At the r2SCAN+rVV10 level, ordered Rb0.5K1.5PtTe2 (space group Pmmn) shows an E_form of -0.9 eV per atom.
At the r²SCAN level, Co5Fe4Ge3O16 (space group P-4m2) shows an E_form of -1.5 eV per atom.
At the GGA-PBE level, CaNi4In (space group F-43m) shows an E_form of -0.2 eV per atom.
According to r2SCAN+rVV10, Rb2TaBr6 (space group Fm-3m) has an E_form of -1.5 eV per atom.
According to r²SCAN, Mn6Au2Sn (space group P4/mmm) has an E_form of -0.2 eV per atom.
According to r²SCAN, Ni3CuBe2Si2 (space group P-4m2) has an E_form of -0.4 eV per atom.
At the r2SCAN+D4 level, C4H10O3Se3 (space group P1) shows an E_form of -0.3 eV per atom.
According to r²SCAN, Li2VS2 (space group P-3m1) has an E_form of -1.4 eV per atom.